BaSrMg2 in P4/mmm was studied in DFT-r2SCAN, where its CIE L* equals 79, its CIE a* equals -5, its colour coordinate b* equals 0.00 and its CIELAB chroma C* equals 5.

NaCsO in #129 was studied in r²SCAN+rVV10, where its conduction-band density-of-states effective mass equals 0.37 m₀, its Nc at 300 K equals 5.6e+18 cm⁻³, its spacing of the two lowest CBs equals 0.16 eV, its hole effective mass equals 4.4 m₀, its hole DOS mass mdh equals 15 m₀ and its VB effective density of states at 300 K equals 1.4e+21 cm⁻³.

Within DFT-r2SCAN, GaIn₄Mg₃Ba₂ in #115 is found to have a Ba-site Vzz of -3.75 ×10²¹ V/m², an EFG asymmetry parameter η at the Ba site of 0.77, a modulus of the barium nuclear quadrupole coupling e²Qq/h of 21.4 MHz, a highest nuclear quadrupole resonance frequency of barium of 11.7 MHz, a Ga-site Vzz of -1.97 ×10²¹ V/m² and an EFG asymmetry parameter η at the Ga site of 0.00.

Within r²SCAN+rVV10, Cd₄GeSe₆ in #9 is found to have an elastic stiffness C44 of 17.8 GPa, an elastic stiffness C55 of 17.1 GPa, an elastic stiffness C66 of 18.1 GPa, an elastic stiffness C15 of -0.5 GPa, an elastic stiffness C25 of -0.9 GPa and an elastic stiffness C35 of 2.1 GPa.

InAgCa₂ in #225 was studied in DFT-r2SCAN, where its CIE L* equals 67, its CIE a* equals 5, its colour coordinate b* equals -17 and its CIELAB chroma C* equals 18.

Within DFT-HSE06, SnMnTl₂F₆ in #148 is found to have a theoretical smallest direct gap of 3.35 eV and a theoretical band-gap energy (incl. SOC) of 3.00 eV.

Within DFT-r2SCAN, AlVZr in #38 is found to have a 4d-projected local density of states at the Fermi level per eV per zirconium atom of 0.88, a 3d-projected local density of states at the Fermi level per eV per vanadium atom of 0.83 and a 3p-projected local density of states at the Fermi level per eV per aluminum atom of 0.22.

Within DFT-r2SCAN, La3Ir2Si3 in Cmcm is found to have an imaginary part of the dielectric constant due to interband transitions at 3 eV of 12 and an imaginary part of the dielectric constant due to interband transitions at 5 eV of 8.5.